r2SCAN+rVV10 gives the band of the Si-Ge stretch of GeH3 bonded to Si (mixed with the motion of the slab's own bonds; 2 modes per cell) at the reacting site after the step Ge2H6(g) → GeH3* + GeH3* (at the two atoms of one dimer (bare Si and bare Si)) on otherwise H-passivated Si(001)-(2×1) surface (simulation cell of 2.4 nm²) (remark: the product may have lower forms) a mean bond distance of the stretching bonds of 2.372 angstrom and a Cartesian force constant of the bonded pair projected onto the bond axis of 8.6 eV/Å².

GGA-PBEsol predicts that the band of the symmetric Si-C stretch of CH3 bonded to Ru and Si (mixed with the skeletal bend at Ru bonded to C, 9 Ru and Si; one mode per cell) at the reacting site before the step Cl* + SiMe3* → SiMe3Cl (earlier: SiMe3Cl dissociates at its bond to Cl) on pristine Ru(0001) (simulation cell of 1.0 nm²) has a mean bond distance of the stretching bonds of 1.927 angstrom.

r2SCAN+rVV10 predicts that the band of the O-H stretch of OH bonded to Hf and Si (one mode per cell) at the reacting site after the step Hf-O-H* + SiCl4 → Hf-O-SiCl3* + HCl (earlier: HfCl4 binds at O-H and loses Cl as HCl, then H2O replaces the grafted group's Cl with OH, releasing HCl (three times)) on α-cristobalite SiO$_{2}$(101) surface with 4.9 single silanol groups per nm² (simulation cell of 1.6 nm²) (remark: the product may have lower forms) has a mean bond distance of the stretching bonds of 0.969 angstrom and a Cartesian force constant of the bonded pair projected onto the bond axis of 46.5 eV/Å².

rev-vdW-DF2 predicts that the band of the Hf-Cl stretch of Cl bonded to Hf (one mode per cell) at the reacting site after the step HfCl4 → HfCl3* + Cl* on HfO$_{2}$($\bar{1}$11) (monoclinic, clean surface) (simulation cell of 1.3 nm²) (remark: the product may have lower forms) has a mean bond distance of the stretching bonds of 2.318 angstrom.

rev-vdW-DF2 gives the band of the antisymmetric Ti-N stretch of NH bonded to three Ti (mixed with the skeletal bend at NH bonded to three Ti; 6 modes per cell) on TiN(111), with a full layer of NH in the places of the next N (simulation cell of 0.9 nm²) (remark: an idealized termination) a mean bond distance of the stretching bonds of 2.037 angstrom.

r2SCAN+rVV10 gives the band of the Si-H stretch of SiH bonded to Ge and two Si (one mode per cell) at the reacting site after the step SiH4(g) → SiH3* + H* (at the two atoms of one dimer (bare Si and bare Si)) on clean Si0.75Ge0.25(001)-2×1 (simulation cell of 2.4 nm²) (remark: the product may have lower forms) a mean bond distance of the stretching bonds of 1.493 angstrom and a Cartesian force constant of the bonded pair projected onto the bond axis of 16.1 eV/Å².

rev-vdW-DF2 predicts that the band of the antisymmetric N-H stretch of NH2 bonded to Si (one mode per cell) at the reacting site before the step N-MoF5* + N2H4 → N-MoF4(NHNH2)* + HF (earlier: MoF6 binds at N-H and loses F as HF; one surface proton had also moved) on β-Si$_{3}$N$_{4}$(0001) surface terminated with 6.0 NH$_{2}$ and 6.0 NH per nm² (simulation cell of 1.5 nm²) has a mean bond distance of the stretching bonds of 1.021 angstrom.

GGA-PBEsol gives the band of the Ge-H stretch of GeH bonded to three Ge (3 modes per cell) at the reacting site before the step Ge-H* + MoO2Cl2 → Ge-MoO2Cl* + HCl on Ge(100)-(2×1) with the dangling bond of each dimer atom saturated by H (simulation cell of 1.3 nm²) a mean bond distance of the stretching bonds of 1.549 angstrom.